compound; symmetry; case; method; result
Zn₀.₈₇₅Ni₀.₁₂₅WO₄; P2/c, no. 13; random-alloy phase; r2SCAN+U; site-averaged size of the atomic-sphere spin moment on nickel 1.71 μB
Ti₀.₅₂₄V₀.₄₇₆Te₂; P3̄m1, no. 164; random-alloy phase; r2SCAN+rVV10; "site-averaged size of the atomic-sphere spin moment on titanium 0.11 μB; site-averaged size of the atomic-sphere spin moment on vanadium 1.71 μB; site-averaged size of the atomic-sphere spin moment on tellurium 0.07 μB"
Gd₀.₂₅Sc₁.₇₅O₃; Ia3̄, no. 206; random-alloy phase; r2SCAN meta-GGA; site-averaged size of the atomic-sphere spin moment on gadolinium 6.82 μB
MnAl0.25Ir0.75; P4/mmm; random alloy; r2SCAN meta-GGA; site-averaged size of the atomic-sphere spin moment on manganese 3.56 μB
V0.25Al1.75O3; R-3c; random alloy; r2SCAN+U; site-averaged size of the atomic-sphere spin moment on vanadium 1.50 μB
Co₂MnGe₀.₂₅Ga₀.₇₅; Fm3̄m, no. 225; random-alloy phase; r2SCAN meta-GGA; "site-averaged size of the atomic-sphere spin moment on cobalt 0.90 μB; site-averaged size of the atomic-sphere spin moment on manganese 2.99 μB; site-averaged size of the atomic-sphere spin moment on gallium 0.08 μB; site-averaged size of the atomic-sphere spin moment on germanium 0.05 μB"
CoGa₀.₅Al₀.₅; Pm3̄m, no. 221; random-alloy phase; r2SCAN meta-GGA; site-averaged size of the atomic-sphere spin moment on cobalt 0.63 μB
LaAl₀.₆₂₅Cu₀.₃₇₅O₃; R3̄c, no. 167; random-alloy phase; r2SCAN meta-GGA; "site-averaged size of the atomic-sphere spin moment on copper 0.89 μB; site-averaged size of the atomic-sphere spin moment on oxygen 0.05 μB"
Ir0.5Rh0.5O2; P42/mnm; random alloy; r2SCAN meta-GGA; "site-averaged size of the atomic-sphere spin moment on iridium 0.08 μB; site-averaged size of the atomic-sphere spin moment on rhodium 0.10 μB"
Y₀.₂₅Gd₀.₇₅VO₄; I4₁/amd, no. 141; random-alloy phase; r2SCAN meta-GGA; site-averaged size of the atomic-sphere spin moment on gadolinium 6.88 μB
CoNiB; I4/mcm, no. 140; random-alloy phase; r2SCAN meta-GGA; "site-averaged size of the atomic-sphere spin moment on nickel 0.22 μB; site-averaged size of the atomic-sphere spin moment on cobalt 1.42 μB"
Zn₀.₇₅Co₀.₂₅Pt; P4/mmm, no. 123; random-alloy phase; r2SCAN meta-GGA; "site-averaged size of the atomic-sphere spin moment on cobalt 2.20 μB; site-averaged size of the atomic-sphere spin moment on platinum 0.09 μB"
Co₀.₂₅Ru₀.₇₅; P6₃/mmc, no. 194; random-alloy phase; r2SCAN meta-GGA; "site-averaged size of the atomic-sphere spin moment on ruthenium 0.06 μB; site-averaged size of the atomic-sphere spin moment on cobalt 1.70 μB"
Fe₀.₅V₁.₅O₃; C2/c, no. 15; random-alloy phase; r2SCAN+U; "site-averaged size of the atomic-sphere spin moment on vanadium 1.44 μB; site-averaged size of the atomic-sphere spin moment on iron 3.87 μB; site-averaged size of the atomic-sphere spin moment on oxygen 0.06 μB"
FeAl0.5Si0.5; Pm-3m; random alloy; r2SCAN meta-GGA; site-averaged size of the atomic-sphere spin moment on iron 0.30 μB
V₀.₁₂₅Hf₀.₈₇₅O₂; P2₁/c, no. 14; random-alloy phase; r2SCAN meta-GGA; site-averaged size of the atomic-sphere spin moment on vanadium 0.82 μB
Pd₀.₇₅Mg₀.₂₅F₂; P4₂/mnm, no. 136; random-alloy phase; r2SCAN meta-GGA; "site-averaged size of the atomic-sphere spin moment on palladium 1.36 μB; site-averaged size of the atomic-sphere spin moment on fluorine 0.06 μB"
Ca₂Ni₀.₂₅Co₀.₇₅WO₆; P2₁/c, no. 14; random-alloy phase; r2SCAN+U; "site-averaged size of the atomic-sphere spin moment on cobalt 2.61 μB; site-averaged size of the atomic-sphere spin moment on nickel 1.71 μB"
CaV0.75Sc1.25O4; P21/c; random alloy; r2SCAN+U; site-averaged size of the atomic-sphere spin moment on vanadium 1.50 μB
V₀.₁₅W₀.₈₅S₂; R3m, no. 160; random-alloy phase; r2SCAN+rVV10; site-averaged size of the atomic-sphere spin moment on vanadium 0.22 μB
Ti₀.₂₅Sc₀.₇₅Te; P6₃/mmc, no. 194; random-alloy phase; r2SCAN+rVV10; site-averaged size of the atomic-sphere spin moment on titanium 1.51 μB
Y1.75Gd0.25O3; Ia-3; random alloy; r2SCAN meta-GGA; site-averaged size of the atomic-sphere spin moment on gadolinium 6.85 μB
Mn₀.₁₃₃Ga₀.₈₆₇Sb; F4̄3m, no. 216; random-alloy phase; r2SCAN+rVV10; site-averaged size of the atomic-sphere spin moment on manganese 4.07 μB
Ca₀.₇₅Y₁.₂₅Ru₂O₇; Fd3̄m, no. 227; random-alloy phase; r2SCAN meta-GGA; site-averaged size of the atomic-sphere spin moment on ruthenium 1.26 μB
CaZr₀.₂₅V₀.₇₅O₃; Pnma, no. 62; random-alloy phase; r2SCAN+U; site-averaged size of the atomic-sphere spin moment on vanadium 0.76 μB
CaSn₀.₁₂₅V₀.₈₇₅O₃; Pnma, no. 62; random-alloy phase; r2SCAN+U; site-averaged size of the atomic-sphere spin moment on vanadium 0.76 μB
Rh₁.₅Co₀.₅MnSn; Fm3̄m, no. 225; random-alloy phase; r2SCAN meta-GGA; "site-averaged size of the atomic-sphere spin moment on cobalt 1.49 μB; site-averaged size of the atomic-sphere spin moment on rhodium 0.39 μB; site-averaged size of the atomic-sphere spin moment on manganese 3.86 μB"
CaSn0.25Rh0.75O3; Pnma; random alloy; r2SCAN meta-GGA; "site-averaged size of the atomic-sphere spin moment on rhodium 0.50 μB; site-averaged size of the atomic-sphere spin moment on oxygen 0.09 μB"
Cu₂Zn₀.₅Fe₀.₅GeSe₄; I4̄2m, no. 121; random-alloy phase; r2SCAN meta-GGA; site-averaged size of the atomic-sphere spin moment on iron 3.27 μB
LaGdO₃; P3̄m1, no. 164; random-alloy phase; r2SCAN meta-GGA; site-averaged size of the atomic-sphere spin moment on gadolinium 6.84 μB
Sr1.333Ba0.667Ti6O13; C2/m; random alloy; r2SCAN+U; site-averaged size of the atomic-sphere spin moment on titanium 0.16 μB
GdLaCuO₄; I4/mmm, no. 139; random-alloy phase; r2SCAN meta-GGA; "site-averaged size of the atomic-sphere spin moment on gadolinium 6.85 μB; site-averaged size of the atomic-sphere spin moment on copper 0.48 μB"